Simulation summary

* Ca3Ga2Rh4 (C2/m): r²SCAN spectral width of the hyperbolic regime 0.00 eV, average imaginary part of the interband relative permittivity (800–2500 nm) 28
* Nb2MoTe4Se2 (R3m): r²SCAN+rVV10 magnetic polarization J 0.001 T, spin polarization at the Fermi level 0.0 %